DFT results

α-Al₂O₃, O self-interstitial paired with Ga at the Al position (Oᵢ–Ga_Al), charge +1, spin 1/2, about C1 symmetry, nucleus: O with 1 O at 1.32 Å and 2 Al at 1.88 to 2.03 Å, 1.32 Å from the atom with the most spin by r2SCAN on HSE06 geometries => C_Q(¹⁷O) -14.6 MHz, site spin magnetisation (Voronoi-cell integration) 0.258 electrons